[r²SCAN+rVV10] HfF4 in amorphous form, ligand transfer F* + HI → I* + HF, which hands I to a top Hf atom (originally bonded to 6 F), 1.39 nm² cell (remark: one site of one small amorphous model): length of the I–Hf bond formed in the reaction, in the product geometry = 2.68 angstrom